First-principles data

r²SCAN run on SnGeO3 [R-3, #148], temperature: 300, carriers: holes, doping: 19 finished: p-type power factor anisotropy at 300 K (AMSET, best-axis peak over worst-axis value at the same doping) = 1.5, deformation potential E_def of the valence band = 3.7 eV, ion-clamped dielectric constant passed to AMSET = 4.4
r²SCAN run on ruthenium silicide RuSi2 [Cmce, #64], temperature: 300, carriers: holes, doping: 19 finished: p-type power factor anisotropy at 300 K (AMSET, best-axis peak over worst-axis value at the same doping) = 1.2, figure of merit zT at 300 K and optimal hole doping, using an assumed value of κ_l = 0.24, deformation potential E_def of the valence band = 1.5 eV, ion-clamped dielectric constant passed to AMSET = 17.9, DC dielectric constant specified in the AMSET settings = 34.4
r²SCAN run on karrooite (MgTi2O5) [Cmcm], temperature: 300, carriers: holes, doping: 19 finished: p-type power factor anisotropy at 300 K (AMSET, best-axis peak over worst-axis value at the same doping) = 2.3, figure of merit zT at 300 K and optimal hole doping, using an assumed value of κ_l = 0.86, deformation potential E_def of the valence band = 2.3 eV, ion-clamped dielectric constant passed to AMSET = 4.7, DC dielectric constant specified in the AMSET settings = 23.4